First-principles data

- the gas-phase dissociative ionization e⁻ + GaH(AsH3) → Ga(AsH3)⁺ + H + 2 e⁻: PBE0-D3(BJ)//ωB97X-D3(BJ) (remark: not checked against measurements) minimum energy thermochemically required for the reaction at 0 K 8.13 eV
- interstitial H near the interfaces of SiO2 on 4H-SiC(0001) and (000-1), 2.4 Å into the 4H-SiC from interface 2, the C face, (000-1), of 4H-SiC against SiO2, bonded to 1 C + 1 Si at charge +1, bonded to 1 C at charge -1, Fermi level at the VBM of 4H-SiC, against H2 molecules: HISS (remark: one site in one model; not checked against measurements) defect formation energy E_f for q = +1 -0.15 eV, defect formation energy E_f for q = 0 0.38 eV, defect formation energy E_f for q = -1 2.88 eV
- polar Pca2₁ ZrO2 with cation-site fractions of 12.5% Sc and 12.5% Ta, stress-free, one quasi-random Zr24Sc4Ta4O64 cell, uniform polarization reversal with the polar and spacer layers swapping roles: r2SCAN+rVV10 (remark: not checked against measurements; another path to the same state is lower) polarisation switching barrier 79.3 meV per formula unit
- interstitial H in amorphous In-Ga-Zn oxide (In:Ga:Zn = 2:3:1), charge -1, as a hydroxyl whose O is bonded to Ga at 2.05 Å, Ga at 2.09 Å, In at 2.38 Å, with the next O 1.94 Å from H: r²SCAN (remark: a learned potential made the glass; this method's wavenumbers just missed their lab check) harmonic O-H stretching frequency 3650 cm^-1, O-H bond length 0.969 Å, Bader charge of H 0.58 e